DFT results

formula; space group; case; functional; calculated smallest direct gap [eV]
SrZrN2 (strontium zirconium nitride); R-3m, no. 166; +3.6% (0001) biaxial strain, out-of-plane dimension fixed; WC; 0.800
Al2S2Se; Imm2, no. 44; cell parameters taken from Ga2S2Se; DFT (LDA); 0.955